DFT results

formula; case; theory; remark; result
reaction Ta((CH3)3CN)(N(CH3)2)3* → Ta((CH3)3CN)(N(CH3)2)2* + N(CH3)2* on Si-terminated TaSi2(10-12); -; RPBE//rev-vdW-DF2; this method puts whole depositions too far uphill; reaction energy (each species adsorbed separately) -1.04 eV
hydroxylated monoclinic ZrO2(-111), with 4.5 bridging OH per nm²; "reaction [C6H5N]H* + MoO2Cl2 → [C6H5N]MoO2Cl* + HCl at a full inhibitor layer of aniline (bound by aniline + OH* → C6H6N* + H2O; 2.3 per nm²), less one molecule per cell,, 1.33 nm² cell"; r2SCAN+rVV10; not checked against measurements; reaction energy (from the separated reactants to the separated products) -1.74 eV